{"formula": "Ba3BO3As", "sg": "P63/mmc", "case": "O_As", "xc": "r2SCAN with HSE06 band edges", "transition level ε(+1/0) measured from the VBM [eV]": 1.27, "transition level ε(+1/0) measured down from the CBM [eV]": 1.03, "transition level ε(0/−1) measured from the VBM [eV]": 2.00, "transition level ε(0/−1) measured down from the CBM [eV]": 0.30}